First-principles data

Formula	Space group	System	Functional	Remark	Surface energy [J/m²]
NbAs2	C2/m	(40-1) surface	DFT-r2SCAN	-	1.4
Si3As4	P-43m	(111) surface	DFT-r2SCAN	may be polar	0.8
Co5BaAs3	Cmcm, No. 63	(010)-oriented surface	DFT-r2SCAN	-	1.0
Sn3GaCo4	R3, No. 146	(01-12)-oriented surface	DFT-r2SCAN	-	1.0
TaMgLaCaO6	Pc, No. 7	(11-3)-oriented surface	DFT-r2SCAN	-	1.4
Rh6FeB3	Cm, No. 8	(110)-oriented surface	DFT-r2SCAN	-	2.1
Al2CaSe2S2	Ama2, No. 40	(211)-oriented surface	DFT-r2SCAN	-	0.5
Be2TeSe	R3m, No. 160	(11-20)-oriented surface	DFT-r2SCAN	-	0.4
alacranite (As8S9)	P2/c	(110) surface	r2SCAN+rVV10	-	0.1
Mg30NbVO32	P4/mmm	(100) surface	r2SCAN+U	-	1.0
Fe4ThB	P6/mmm, No. 191	(10-10)-oriented surface	DFT-r2SCAN	-	2.1
Tl2Sn2S5	C2/c	(13-2) surface	r2SCAN+rVV10	-	0.4
Fe5B3	I4/mcm, No. 140	(101)-oriented surface	DFT-r2SCAN	-	2.8
PdAs2F12	P-1, No. 2	(011)-oriented surface	r2SCAN+rVV10	-	0.3
Ga2Ti6N	P-3m1, No. 164	(20-21)-oriented surface	DFT-r2SCAN	-	1.9
MnNi3Ga	Immm	(101) surface	DFT-r2SCAN	-	2.2
corundum-type In2O3	R-3c	(01-12) surface	DFT-r2SCAN	-	1.3
InTi3O	Pm-3m, No. 221	(211)-oriented surface	DFT-r2SCAN	-	1.6
RhNb	P4/mmm, No. 123	(101)-oriented surface	DFT-r2SCAN	-	2.4
Co15Fe2La2	R-3m, No. 166	(01-12)-oriented surface	DFT-r2SCAN	-	1.9
anilite Cu7S4	-	(011)-oriented surface	r2SCAN+rVV10	-	0.5
CoTa2B2	P4/mbm, No. 127	(201)-oriented surface	DFT-r2SCAN	-	3.1
Al2MnTe4	I-42m, No. 121	(103)-oriented surface	r2SCAN+rVV10	-	0.5
PbAs2O6	P-31m, No. 162	(11-22)-oriented surface	DFT-r2SCAN	-	0.6